Calculated properties

Mg5CdAs4 (P3m1, No. 156) was studied in r2SCAN+rVV10, where its energy above competing phases equals 20 meV/atom.

LiBe5H11 (P2_1/c, No. 14) was studied in DFT (r2SCAN), where its energy above competing phases equals 16 meV/atom.

KBaRuO4 (C2/m, No. 12) was studied in DFT (r2SCAN), where its energy above competing phases equals 19 meV/atom.

Within r2SCAN+rVV10, Tl5YS4 (P2/m, No. 10) is found to have an energy above competing phases of 41 meV/atom.

Within r2SCAN+U, SrLaCoO4 (C2/m, No. 12) is found to have an energy above competing phases of -18 meV/atom.

K3TaTe4 (Cmc21) was studied in DFT-PBE, where its energy above competing phases equals -52 meV/atom.

FeNbI6 (P-31m) was studied in r2SCAN+U+rVV10, where its energy above competing phases equals 36 meV/atom.

CsAuS (Pmma, No. 51) was studied in r2SCAN+rVV10, where its energy above competing phases equals 29 meV/atom.

LiW2BO8 (Pc, No. 7) was studied in DFT (r2SCAN), where its energy above competing phases equals 31 meV/atom.

Within DFT (r2SCAN), ReZn (R-3m) is found to have an energy above competing phases of 14 meV/atom.

MgV3O6 (R3, No. 146) was studied in r2SCAN+rVV10, where its energy above competing phases equals 10 meV/atom and its states at Fermi level equals 0.20 per eV per atom.

Within r2SCAN+rVV10, LiLa2RuO6 (R-3, No. 148) is found to have an energy above competing phases of 6 meV/atom.

Within DFT (r2SCAN), tantalum carbide (TaC) (P6_3/mmc, No. 194) is found to have an energy above competing phases of 27 meV/atom.

vanadium antimonate (VSbO4) (P2_1/m, No. 11) was studied in r2SCAN+rVV10, where its energy above competing phases equals 48 meV/atom.

CrOsO4 (Pnc2, No. 30) was studied in r2SCAN+U, where its energy above competing phases equals 20 meV/atom.

OsAsTe (Fdd2, No. 43) was studied in DFT (r2SCAN), where its energy above competing phases equals 25 meV/atom.

manganese telluride (MnTe) (Pnma, No. 62) was studied in r2SCAN+rVV10, where its energy above competing phases equals 45 meV/atom.

LiBaFeSe3 (C2/m, No. 12) was studied in r2SCAN+rVV10, where its energy above competing phases equals 36 meV/atom.

Al2SiO2N2 (P2_1/m, No. 11) was studied in DFT (r2SCAN), where its energy above competing phases equals 64 meV/atom.

FeV2Se4 (I4_1md, No. 109) was studied in r2SCAN+rVV10, where its energy above competing phases equals 57 meV/atom.

nickel trifluoride (NiF3) (R-3, No. 148) was studied in DFT (r2SCAN), where its energy above competing phases equals -109 meV/atom.

Within DFT (r2SCAN), brownmillerite dicalcium aluminate is found to have an energy above competing phases of -2 meV/atom.

SbNH3Cl5 (P1, No. 1) was studied in optB86b-vdW, where its energy above competing phases equals 138 meV/atom.

Ca4CoO5 (R-3m, No. 166) was studied in r2SCAN+U, where its energy above competing phases equals 30 meV/atom.

VIrSi (Pnma, No. 62) was studied in DFT (r2SCAN), where its energy above competing phases equals -119 meV/atom and its states at Fermi level equals 0.07 per eV per atom.

Within rev-vdW-DF2, LiGeP (R3m, No. 160) is found to have an energy above competing phases of 31 meV/atom.

Within DFT (r2SCAN), Fe3Sb (Pm-3m, No. 221) is found to have an energy above competing phases of 99 meV/atom.

Within DFT (r2SCAN), Zr2Al3C4 (P3m1, No. 156) is found to have an energy above competing phases of 35 meV/atom.

LiReNF5 (P-1, No. 2) was studied in DFT (r2SCAN), where its energy above competing phases equals 3 meV/atom.

Sc2Hf2ZrPt5 (Cmcm, No. 63) was studied in DFT (r2SCAN), where its energy above competing phases equals 17 meV/atom and its states at Fermi level equals 0.60 per eV per atom.

Within DFT (r2SCAN), LuCu5S4 (C2/c) is found to have an energy above competing phases of 35 meV/atom.

Within DFT (r2SCAN), NbMoBe4 (F-43m, No. 216) is found to have an energy above competing phases of 0 meV/atom.